| Compound | Symmetry | System | Functional | Remark | Result |
|---|---|---|---|---|---|
| clean ($\bar{1}$11) face of HfO$_2$ in the monoclinic phase | - | C atom (bonded to 3 H and Pt, and to Hf of the surface) of intact adsorbed Pt(MeCp)Me3, 0.76 nm⁻² coverage | PBEsol ΔSCF on r²SCAN+rVV10 geometries | its lab check passed, but had no case like this | E$_B$(C 1s) (adsorbate-free surface E$_{vac}$ = 0, calibrated to one experimental line) 289.48 eV |
| rutile stannic oxide | P4$_2$/mnm, #136 | Ir substitutional on Sn, total magnetic moment 1 μB for q = +2 and 2 μB for q = +1 | HSE | such values missed their lab check | FWHM at 0 K of the luminescence from electron capture by a centre of charge +2 0.49 eV |
| one C atom on a suspended h-BN monolayer with an SW defect | - | landing site on approach from the lower side, the relaxed defect's two faces being inequivalent (one labelled upper) | rev-vdW-DF2 on r²SCAN+rVV10 geometries | bonds of the sheet break open; the atom heals the defect | net spin magnetic moment μ$_s$ 2 μ_B |
| polar orthorhombic (Pca21) Hf0.5Zr0.5O2 with uncompensated vacancies on 3.12% of the O sites | - | (111) film at +2% biaxial strain, one quasi-random Hf16Zr16O62 cell, uniform polarization reversal with oxygen crossing the cation planes, through Pbcm | r²SCAN | the same calculation in r2SCAN+rVV10 missed its lab check; real films switch at far lower fields | E$_c$ (intrinsic, max. path slope, forward) 16.2 MV/cm; E$_c$ (intrinsic, max. path slope, backward) 16.4 MV/cm |
| gallium zinc oxide (amorphous, 1 Ga per 2 Zn) | - | O atom (bonded to 1 Ga and 3 Zn; 3.26 Å from the defect) at interstitial H (charge +1; as a hydroxyl; nearest metals Zn at 2.3 Å, Zn at 2.4 Å, Ga at 2.6 Å, Zn at 2.7 Å and Zn at 3.1 Å) | HSE06 on r²SCAN geometries | such values missed their lab check; a learned potential made the glass; includes a lasting rearrangement of the glass | nuclear quadrupole coupling constant C_Q of ¹⁷O 3.20 MHz |
| reaction H$_2$* → 2 H* on Rh(211) precovered with 2.2 MeCp per nm² | - | lateral cell area: 1.78 nm² | optB88-vdW//rev-vdW-DF2 | the same calculation in rev-vdW-DF2 missed its lab check on clean surfaces' barriers; an adsorbed state may be short-lived; it may split as it lands; no saddle, as the path falls straight to the products | barrier along the proposed path, relative to the adsorbed reactant 0.08 eV |
| hafnium zirconate (HfZrO$_4$) | Pc, #7 | Ge substitutional on Hf, total magnetic moment 1 μB for q = -1 and 0 μB for q = -2 | r²SCAN | one charge is never the lowest (negative U) | mass-weighted displacement ΔQ between charge states -1 and -2 2.16 amu^½ Å; ΔR$_{max}$ between charge states -1 and -2 0.17 Å |
| LiF(s) | Fm-3m | etch reaction LiF(s) + 2 N2H4(g) → LiF(N2H4)2(g) | HSE06-D3(BJ)//r²SCAN+rVV10 | only r2SCAN+rVV10 has a lab check's verdict | ΔE$_{rxn}$ per atom removed (overall reaction) 1.19 eV |
| amorphous In-Ga-Zn oxide (In:Ga:Zn = 3:2:1) | - | O atom (bonded to 2 In and 1 Ga; 2.94 Å from the defect) at an O vacancy with one H 3.5 Å away (charge -1; as H on metal; the missing O was bonded to 1 Ga and 3 Zn; the metals nearest to the vacant site are Zn at 1.5 Å, Ga at 1.7 Å, Zn at 2.0 Å, In at 3.3 Å and Ga at 3.5 Å) | r²SCAN | such values missed their lab check; a learned potential made the glass; metals trap two of the electrons, and in HSE06 such forms are almost never as stable as charge +1 | nuclear quadrupole coupling constant C_Q of ¹⁷O 5.54 MHz; EFG asymmetry parameter η 0.44 |
| α-aluminium oxide | - | defect pair of a Ge substitutional on Al and a Mg substitutional on Al, minimum-energy configuration at every charge state | HSE | not checked against measurements | ΔE$_f$ (q = 0) at a hydrostatic volume change ΔV/V$_0$ = -1.5% 128 meV; ΔE$_f$ (q = 0) at a hydrostatic volume change ΔV/V$_0$ = +1.5% -126 meV; change in defect formation energy at -2% biaxial strain in the (001) plane for charge state 0 290 meV; change in defect formation energy at +2% biaxial strain in the (001) plane for charge state 0 -288 meV; strain-induced shift in formation energy for the lowest-energy defect orientation, uniaxial stress along [100], -1% strain, q = 0 50 meV; strain-induced shift in formation energy for the lowest-energy defect orientation, uniaxial stress along [100], +1% strain, q = 0 -51 meV |
| substitutional C at the O site with added H near the interface between amorphous Al$_2$O$_3$ and bixbyite In$_2$O$_3$(001) | - | 6.2 Å deep in bixbyite-phase In$_2$O$_3$, relative to interface 1 | r²SCAN | one site in one model; the defect moves or rebonds away from this site; an unsure charge correction; the passivant doesn't stay bonded at the defect; includes a wider rearrangement of the stack; its depth differs with its charge; not checked against measurements | energy gain on capture of a free H atom (positive if bound) without change of the charge state +5 3.14 eV |
| clean ruthenium (0001) surface | - | ordered monolayer of the carboxylic acid C19H38O2 (R-COOH → RCOO* + ½ H2, R = octadecyl), 2-molecule cell, 4.54 molecules/nm² | BEEF-vdW on rev-vdW-DF2 geometries | this kind of calculation missed its lab check; such changes were mostly too negative | coating-induced work function change -1.45 eV |
| 4H-carborundum | - | defect pair of a Cl substitutional on C and a Si-on-C antisite defect, 4H polytype, charge +2, spin 1/2, on the hexagonal site of C and the quasi-cubic site of C, about Cs symmetry, nucleus: Si with 4 C at 1.88 to 1.92 Å and 1 Si at 2.62 Å, 2.62 Å from the atom with the most spin | PBEsol on HSE06 geometries | - | N↑ − N↓ in the atom's Voronoi cell 0.049 electrons |
| decomposition of adsorbed AlH(CH$_3$)$_2$ to adsorbed AlH(CH$_3$) and adsorbed CH$_3$ on Al/Ru-terminated RuAl(110) | - | - | rev-vdW-DF2 | this method missed its lab check; it probably has a faster way to split; the saddle is mainly another motion than the bond's breaking | transition-state energy relative to the adsorbed reactant 0.06 eV; saddle-point energy with respect to the gaseous reactant -2.75 eV |
| β-gallia | C2/m, #12 | defect pair of a Ca substitutional on Ga and a vacancy on the O sublattice, charge +3, spin 1, on the Ga site with 4 O at a mean 1.84 Å and the O site with 3 Ga at a mean 1.91 Å, about C1 symmetry, nucleus: Ca with 5 O at 2.09 to 2.50 Å, part of the defect, 2.37 Å from the atom with the most spin | DD-PBE0 on HSE06 geometries | the isotropic part lacks core polarization | A$_{iso}$(⁴³Ca) 2.88 MHz; anisotropic ⁴³Ca hyperfine constant b (A∥ = a + 2b) 0.06 MHz |
| pristine Mo(110) | - | band of the C-C stretch of CH bonded to two C and Mo (mixed with the bend of CH bonded to two C and two Mo; C-C stretch of CH bonded to two C and two Mo; the 2nd highest in wavenumber of 3 such; one mode per cell) at the reacting site after the step C5H5* → C5H4* + H* (earlier: Cp is adsorbed alone), A$_{cell}$ = 1.1 nm² | rev-vdW-DF2 | not checked against measurements; the product may have lower forms | IR intensity per cell from the dynamic dipole normal to the surface 0.0 km/mol |
| Cl/Si(100) at a coverage of 10.2 atoms/nm² (starting from the clean p(2×2) buckled-dimer surface) | - | one impact of a neutral 15 eV Ar atom, normal-incidence trajectory, lateral offset 1.55 Å from Cl (0.7 Å below top) and 1.81 Å from Cl (1.9 Å below top), T = 0 K | r²SCAN molecular dynamics | not checked against measurements; one trajectory, not a mean | angle of emergence of the backscattered Ar from the normal 21 degrees; total scattering angle of reflected Ar with respect to the incident beam direction 159 degrees |
| indium zinc oxide (amorphous, 5 In per 1 Zn) | - | O atom (neighbours In at 2.14 Å (which has 6 O), In at 2.16 Å (6 O), In at 2.17 Å (5 O), In at 2.21 Å (5 O); 3.04 Å from the defect) at an O vacancy (charge 0; the missing O was bonded to 3 In; nearest metals In at 2.3 Å, In at 2.3 Å, In at 2.4 Å, In at 2.8 Å and In at 3.2 Å) | r²SCAN | such values missed their lab check; a learned potential made the glass | nuclear quadrupole coupling constant C_Q of ¹⁷O 1.15 MHz; EFG asymmetry parameter η 0.71 |
| 2H-aluminium nitride | - | P substitutional on Al, total magnetic moment 0 μB for q = 0 and 1 μB for q = -1 | DD-r²SCAN | one charge is never the lowest (negative U) | mass-weighted displacement ΔQ between charge states 0 and -1 3.28 amu^½ Å; ΔR$_{max}$ between charge states 0 and -1 0.49 Å |
| F-decorated O vacancy near the interface of amorphous ZrO$_2$ on amorphous SiO$_2$ | - | 0.3 Å into the a-ZrO$_2$ from interface 1 | TASK | one site in one model; shallow levels aren't counted | energetically favored charge state with the Fermi level at the top of the valence band of amorphous ZrO$_2$ 1 e; equilibrium charge state at E$_F$ = E$_C$ in a-ZrO$_2$ -1 e |
| α-cristobalite SiO2(101) with 4.9 single silanols per nm² | - | reaction O-SiH(NMe2)2* + tBuOH → O-SiH(NMe2)(OtBu)* + HNMe2 (co-reactant's ligand exchange; following O-H* + SiH(NMe2)3 → O-SiH(NMe2)2* + HNMe2; the grafted Si is bonded to one O of the surface), 1.63 nm² cell | transition-state theory on r²SCAN+rVV10 | this method missed its lab check on barriers; a higher saddle may lie on the way | common logarithm of the rate coefficient in s⁻¹ for reaction from the adsorbed state at T = 100 °C -4.9; common logarithm of the rate coefficient in s⁻¹ for reaction from the adsorbed state at T = 200 °C -1.4; common logarithm of the rate coefficient in s⁻¹ for reaction from the adsorbed state at T = 300 °C 0.9; common logarithm of the rate coefficient in s⁻¹ for reaction from the adsorbed state at T = 400 °C 2.4 |
| amorphous Si$_3$N$_4$ surface terminated with 4.3 NH$_2$ and 4.3 NH per nm² | - | etch step (*N)SiF3 + HF(g) → *NH + SiF4(g) (HF breaking the last Si-N back bond, with a neighbouring group of the surface as the proton's relay; once the site has reacted with 2 HF), at the Si atom initially coordinated to three F at 1.58, 1.58 and 1.58 Å and one N at 1.67 Å, breaking the 1.67 Å bond, 1.16 nm² supercell | HSE06-D3(BJ)//r²SCAN+rVV10 | not checked against measurements; its edge-sharing tetrahedra may be unusually reactive; one patch of a glass that a learned potential made; one site of one small amorphous model; the surface is metastable, as it has a lower form | ΔE$_{rxn}$ with reactants and products at infinite separation 0.23 eV |
| indium gallium oxide (amorphous, 1 In per 5 Ga) | - | Ga atom (bonded to 4 O; to 5 O without the defect; 2.40 Å from the defect) at an O vacancy (charge 0; the missing O was bonded to 4 Ga; nearest metals Ga at 1.9 Å, Ga at 1.9 Å, Ga at 2.4 Å, Ga at 2.8 Å and Ga at 3.1 Å) | r²SCAN | not checked against measurements; a learned potential made the glass; includes a lasting rearrangement of the glass; with the core hole its sign may differ | initial-state Ga 1s binding energy relative to the average for gallium in the defect-free film -0.23 eV; Ga 1s binding energy shift in the initial-state approximation, relative to the same atom without the defect -0.17 eV |
| wurtzite gallium(III) nitride | P6$_3$mc, #186 | Ir substitutional on Ga, charge 0, spin 1, about Cs symmetry, nucleus: Ga with 4 N at 1.94 to 1.97 Å, 3.26 Å from the atom with the most spin | DD-PBE0 on HSE06 geometries | - | nuclear quadrupole coupling constant (NQCC) of gallium-69 6.53 MHz; N↑ − N↓ in the atom's Voronoi cell 0.004 electrons |